| formula | symmetry | case | theory | result |
|---|---|---|---|---|
| Ge2SiC | P-4m2 | -1.5% biaxial strain in the (001) plane | PET-OMat-S (machine-learned potential) | energy relative to the unstrained cell 4.121 meV/atom; mean in-plane stress, positive in tension -2.670 GPa |
| hexagonal diamond silicon | - | +0.5% uniaxial strain along [11-20] | DFT-r2SCAN | energy relative to the unstrained cell 0.284 meV/atom; uniaxial stress, positive in tension 0.907 GPa |